Calculated properties

According to r²SCAN, Cs2NdReN4 (space group Pmn21) has a density ρ of 6.05 g/cm³ and an E<sub>compound</sub> − E<sub>competing</sub> phases of -19 meV atom⁻¹.

According to r²SCAN, In3S4 (space group R-3m) has a density ρ of 4.88 g/cm³, an E<sub>compound</sub> − E<sub>competing</sub> phases of 57 meV atom⁻¹, a cohesive energy (E<sub>coh</sub>) of 3.40 eV/atom and a density of states at the Fermi level of 0.14 per eV per atom.

According to r2SCAN+rVV10, Sc<sub>3</sub>Te<sub>4</sub> (space group R3m) has a density ρ of 5.33 g/cm³, an E<sub>compound</sub> − E<sub>competing</sub> phases of 84 meV atom⁻¹, a cohesive energy (E<sub>coh</sub>) of 4.61 eV/atom and a density of states at the Fermi level of 0.34 per eV per atom.

According to GGA-PBEsol, V<sub>2</sub>NbBi<sub>2</sub>RbCs<sub>2</sub>O<sub>12</sub> (space group C2/c) has a density ρ of 5.44 g/cm³ and an E<sub>compound</sub> − E<sub>competing</sub> phases of 22 meV atom⁻¹.

According to r²SCAN, V2TcC (space group R-3m) has a density ρ of 7.66 g/cm³, an E<sub>compound</sub> − E<sub>competing</sub> phases of 126 meV atom⁻¹, a cohesive energy (E<sub>coh</sub>) of 6.22 eV/atom and a density of states at the Fermi level of 0.65 per eV per atom.

At the r²SCAN level, Ta<sub>5</sub>C<sub>4</sub> (space group I4/m) shows a density ρ of 14.53 g/cm³, an E<sub>compound</sub> − E<sub>competing</sub> phases of 24 meV atom⁻¹, a cohesive energy (E<sub>coh</sub>) of 8.50 eV/atom and a density of states at the Fermi level of 0.31 per eV per atom.

According to r²SCAN, CdBaTe<sub>2</sub> (space group I-42d) has a density ρ of 5.48 g/cm³ and a cohesive energy (E<sub>coh</sub>) of 3.13 eV/atom.

According to r²SCAN, SnNb<sub>2</sub>Ti (space group P4<sub>2</sub>/mmc) has a density ρ of 7.92 g/cm³, an E<sub>compound</sub> − E<sub>competing</sub> phases of 44 meV atom⁻¹, a cohesive energy (E<sub>coh</sub>) of 5.45 eV/atom and a density of states at the Fermi level of 1.15 per eV per atom.

According to r2SCANh, W<sub>2</sub>NdPrN<sub>6</sub> (space group P2<sub>1</sub>/m) has a density ρ of 7.54 g/cm³ and an E<sub>compound</sub> − E<sub>competing</sub> phases of 12 meV atom⁻¹.

At the r2SCAN+rVV10 level, GeSiB<sub>23</sub>As<sub>23</sub> (space group Cm) shows a density ρ of 5.16 g/cm³ and a cohesive energy (E<sub>coh</sub>) of 4.76 eV/atom.

According to r²SCAN, AuAgNa<sub>2</sub>O<sub>4</sub> (space group P2/m) has a density ρ of 6.58 g/cm³, an E<sub>compound</sub> − E<sub>competing</sub> phases of 17 meV atom⁻¹ and a cohesive energy (E<sub>coh</sub>) of 3.31 eV/atom.

According to r²SCAN, Ta<sub>2</sub>Se (space group P4/mmm) has a density ρ of 12.38 g/cm³, an E<sub>compound</sub> − E<sub>competing</sub> phases of 25 meV atom⁻¹, a cohesive energy (E<sub>coh</sub>) of 6.65 eV/atom and a density of states at the Fermi level of 0.56 per eV per atom.